Simulation summary

Q: What does hybrid DFT (HSE06) give for ZnO (space group I4/m)?
A: The calculated Eg^dir is 2.772 eV.
In the lab, ZnO (P63mc) shows a band gap of 3.4 eV (0 K).